First-principles data

Q: What does r²SCAN+rVV10 on r²SCAN geometries give for cleavage along a (111) plane doped with Ag at Ir sites in iridium (Ir) [No. 225] (3.91 Ag atoms/nm² (1 per 4 primitive surface cells), charge-neutral supercell, cleaved between atomic layers 2.22 Å apart) (remark: not checked against measurements)?
A: The change in the work of rigid separation from the pure host value, per silver atom is -0.85 eV, the ideal cleavage strength (rigid separation, estimated at the opening where the r2SCAN stress peaks) is 39.5 GPa and the relative change in cohesive strength vs. the pure crystal (estimated at the r2SCAN peak-stress separation) is -12.3 %.

Task: estimate the PBEsol on rescaled r²SCAN geometries result for cleavage through a sheet of Ag on Mo sites in the (100) plane of Mo [Im-3m] (2.52 Ag per nm² or 1 per 4 primitive cells of the plane, neutral cell, cut between atomic planes 1.58 Å apart) (remark: not checked against measurements; may be of another magnetic state).
Answer: change in the work of rigid separation from the pure host value, per silver atom -2.70 eV, ideal cleavage strength (rigid separation, estimated at the opening where the r2SCAN stress peaks) 36.7 GPa and relative change in cohesive strength vs. the pure crystal (estimated at the r2SCAN peak-stress separation) -13.0 %